Simulation summary

Within r²SCAN+rVV10, Tl₂(SH)Br (P2₁/m) is found to have a mean net atomic charge of Tl from Bader analysis of 0.62 e, a mean net atomic charge of H from Bader analysis of -0.03 e, a mean net atomic charge of S from Bader analysis of -0.55 e and a mean net atomic charge of Br from Bader analysis of -0.67 e.
Within r²SCAN+rVV10, TlAg₂RuCl₆ (R3̄) is found to have an energy above hull (E_hull) of 60 meV per atom, a cohesive energy per atom of 3.13 eV atom⁻¹, a volumetric mass density of 4.73 g cm⁻³ and a formation enthalpy with spin-orbit coupling of -0.786 eV atom⁻¹.
BaBiSe₂F (P4/nmm) was studied in r²SCAN+rVV10 shifted to the HSE06 gap, where its n⊥c (λ = 589 nm) equals 5.48 and its refractive index at 589 nm for light polarized along c equals 3.09.
Within r2SCAN meta-GGA, Ta₈Zn (I4/mmm) is found to have a NN Ta–Ta separation of 2.83 Å and a minimum Ta–Zn interatomic distance of 2.83 Å.
Within r2SCAN meta-GGA, Sc₄PtAgAu₂ (R3̄m) is found to have a second-order elastic constant C11 of 172 GPa, a second-order elastic constant C12 of 94.6 GPa, a second-order elastic constant C13 of 78.7 GPa, a second-order elastic constant C33 of 182 GPa, a second-order elastic constant C44 of 31.8 GPa and a second-order elastic constant C14 of -4.9 GPa.
Within r²SCAN+rVV10, C₈H₁₄O₁₂Zn (P1̄) is found to have a conduction-band effective mass at 7° to the b direction of 1.9 mₑ, an electron m* at 7° relative to the a axis of 3.2 mₑ and an electron m* at 2° relative to the a–b plane normal of 46 mₑ.
Li4Cu3Cr3Te2O16 (P1) was studied in r²SCAN+U, where its calculated minimum direct energy gap equals 0.45 eV and its calculated Eg^SOC equals 0.28 eV.
La4Ir2Br (R-3m) was studied in r²SCAN+rVV10, where its La 5d projected DOS at the Fermi level (states/eV per La atom) equals 0.69, its La 4f projected DOS at the Fermi level (states/eV per La atom) equals 0.072, its Ir 5d projected DOS at the Fermi level (states/eV per Ir atom) equals 0.051 and its Br 4p projected DOS at the Fermi level (states/eV per Br atom) equals 0.045.
Pd₃Zn₄ (Immm) was studied in r2SCAN meta-GGA, where its second-order elastic constant C11 equals 212 GPa, its second-order elastic constant C12 equals 146 GPa, its second-order elastic constant C13 equals 101 GPa, its second-order elastic constant C22 equals 163 GPa, its second-order elastic constant C23 equals 136 GPa and its second-order elastic constant C33 equals 212 GPa.
Within r²SCAN shifted to the HSE06 gap, Th₃NpN₆ (R3̄) is found to have a n(0) of 2.74, an ε∞ of 7.50, a real part of the complex refractive index at 589 nm of 2.96, a long-wavelength Δn of 0.079, a Δn(589 nm) of 0.113 and a direct optical absorption onset E_onset at 1 μm⁻¹ of 2.83 eV.
Within r²SCAN+rVV10, Rb2CaEuP2 (P-4m2) is found to have an absolute value of the nuclear quadrupole coupling constant of calcium of 2.25 MHz, a maximum calcium nuclear quadrupole resonance (NQR) frequency of 0.482 MHz, an electric field gradient Vzz at Eu of 9.98 ×10²¹ V/m², a Eu-site field-gradient asymmetry parameter of 0.00, an absolute value of the nuclear quadrupole coupling constant of europium of 218 MHz and a maximum europium nuclear quadrupole resonance (NQR) frequency of 65.4 MHz.
YPd₂F₈ (C2/m) was studied in r2SCAN meta-GGA, where its mean net atomic charge of Y from Bader analysis equals 2.43 e, its mean net atomic charge of Pd from Bader analysis equals 1.43 e and its mean net atomic charge of F from Bader analysis equals -0.66 e.